DFT results

| formula | space group | system | theory | result |
|---|---|---|---|---|
| LaAgOS | I-4m2 | - | HSE03 | theoretical band gap 1.1 eV |
| cubic perovskite TlMnF3 | - | - | LDA | theoretical band gap 1.8 eV |
| ScAlP2 | P4/mmm | - | PBEsol | bulk modulus 101 GPa |
| HfZrS2Se2 | - | sheet | PBE | theoretical smallest direct gap 0.746 eV |